Simulation summary

We ran r2SCAN molecular dynamics on the recoil ejection of O from the surface of α-cristobalite SiO2(101) with 4.9 single silanols per nm² (kick along the outward normal to the O atom, which has 2 O-Si bonds to the surface and lies 1.50 Å below the highest atom, 1.63 nm² cell at 0 K, one trajectory after a recoil of 12.07 eV) and found that its site-projected magnetic moment of the O (atomic spheres) at 4.57 fs is 0.00 μ_B, its site-projected magnetic moment of the O (atomic spheres) at 9.87 fs is 0.00 μ_B, its site-projected magnetic moment of the O (atomic spheres) at 15.67 fs is 0.37 μ_B, its site-projected magnetic moment of the O (atomic spheres) at 26.07 fs is 1.24 μ_B, its site-projected magnetic moment of the O (atomic spheres) at 38.07 fs is 1.37 μ_B and its site-projected magnetic moment of the O (atomic spheres) at 53.07 fs is 1.43 μ_B.